Computed values

1. CsK₂ScCl₆ [R3, No. 146]: r²SCAN+rVV10 electron band mass 36.00 m0
2. AgTaWO₆ [R3, No. 146]: r²SCAN shifted to the HSE06 gap long-wavelength index of refraction 2.29, high-frequency dielectric constant ε∞ 5.25, refractive index at 589 nm 2.40, static electronic birefringence 0.085, double refraction for 589 nm light 0.099, Abbe value 16
3. Ru₃IrGa₄ [Pmmm, No. 47]: DFT (r2SCAN) elastic modulus c11 346 GPa, elastic modulus c12 173 GPa, elastic modulus c13 173 GPa, elastic modulus c22 373 GPa, elastic modulus c23 148 GPa, elastic modulus c33 374 GPa
4. C₅H₁₁GdO₈ [P2₁/m, No. 11]: r²SCAN+rVV10 mass density 2.53 g/cm^3
5. NaPbF₅ [C2/c, No. 15]: DFT (r2SCAN) shortest Pb–F bond length 2.02 Å, shortest Na–F bond length 2.22 Å
6. CaRh2As2 [P4/nmm]: DFT (r2SCAN) partial DOS of Ca 3d states at EF per eV and Ca atom 0.29, partial DOS of Rh 4d states at EF per eV and Rh atom 0.66, partial DOS of As 4s states at EF per eV and As atom 0.062, partial DOS of As 4p states at EF per eV and As atom 0.36
7. Hf₃C₂O [C2/m, No. 12]: DFT (r2SCAN) elastic modulus c11 431 GPa, elastic modulus c12 132 GPa, elastic modulus c13 121 GPa, elastic modulus c22 463 GPa, elastic modulus c23 111 GPa, elastic modulus c33 458 GPa
8. ilmenite NaSbO₃ [R3̄, No. 148]: hybrid DFT (HSE06) calculated band gap Eg 4.69 eV; vs experiment: band gap 3.6 eV (ilmenite)
9. LiTl₂AcCl₆ [P2₁/c, No. 14]: r²SCAN+rVV10 Bader partial charge averaged over Li sites 0.92 e, Bader partial charge averaged over Tl sites 0.75 e, Bader partial charge averaged over Ac sites 2.24 e, Bader partial charge averaged over Cl sites -0.78 e
10. YTa₃N₆ [P2₁/m, No. 11]: DFT (r2SCAN) electron effective mass along the b axis 0.43 m0, effective electron mass at 12° to the a* axis 0.49 m0, effective mass mn* for electrons 12° away from the c axis 3.6 m0
11. CaY₃Se₄ [Cmmm, No. 65]: DFT (r2SCAN) number of 4d electrons per yttrium atom in filled states 2.2, number of 4p electrons per selenium atom in filled states 4.8, EF-referenced center of mass of the occupied Se 4p partial DOS -5.13 eV
12. SrMoMnP₂ [I4̄m2, No. 119]: DFT (r2SCAN) site-resolved magnetic moment (Sr) -0.03 Bohr magnetons, site-resolved magnetic moment (Mn) 3.20 Bohr magnetons, site-resolved magnetic moment (P) -0.04 Bohr magnetons
13. Fe₂Ni₉Pd [P4/mmm, No. 123]: DFT (r2SCAN) mean Bader atomic volume of iron 10.1 Å^3, mean Bader atomic volume of nickel 11.0 Å^3, mean Bader atomic volume of palladium 14.5 Å^3
14. Ca₅Ag₃ [P6₃/mcm, No. 193]: DFT (r2SCAN) ρλ along the worst axis 25.5 ×10⁻¹⁶ Ω m²
15. CmHO [F-43m]: DFT (r2SCAN) ⟨q_Bader⟩(Cm) 2.00 e, Bader partial charge averaged over O sites -1.35 e, Bader partial charge averaged over H sites -0.65 e
16. Mg₇Ga [I4/mmm, No. 139]: DFT (r2SCAN) elastic modulus c11 64.3 GPa, elastic modulus c12 35.3 GPa, elastic modulus c13 28.7 GPa, elastic modulus c33 68.4 GPa, elastic modulus c44 28.5 GPa, elastic modulus c66 30.5 GPa
17. Gd2Ag2TeSe3 [Cm]: r²SCAN+rVV10 E(VB) − E(VB−1) in the spin channel of the valence-band maximum 0.40 eV
18. Pb₂EuAtF₅ [P4/nmm, No. 129]: DFT (r2SCAN) size of the spin moment per europium atom with spin-orbit interaction included 6.75 Bohr magnetons, total ms (with SOC) 6.90 μB per formula unit
19. NaUI₄ [C2/m, No. 12]: r²SCAN+rVV10 shifted to the HSE06 gap n (λ = 589 nm, E at 18° to a) 2.03, refractive index along the b axis at 589 nm 2.16, principal refractive index at 589 nm (axis inclined 28° to c) 2.09
20. delta-FeAl₃Si₂ [Pbcn, No. 60]: DFT (r2SCAN) bulk modulus B0 126 GPa
21. WMn3Ni12 [P4/mmm]: DFT (r2SCAN) size of the spin moment per manganese atom with spin-orbit interaction included 3.62 Bohr magnetons
22. Ca₃Ir₂C [C2/c, No. 15]: DFT (r2SCAN) interband ε2 averaged over 800–2500 nm 16
23. La₂MnGa₁₀ [I4/mmm, No. 139]: r²SCAN + SOC MAE density -0.25 MJ/m³, E_MAE -0.40 meV per magnetic atom, spin contribution to the magnetization 0.13 T
24. BaMnP₂Se₈ [P3̄, No. 147]: hybrid DFT (HSE06) calculated energy gap for one spin direction 1.49 eV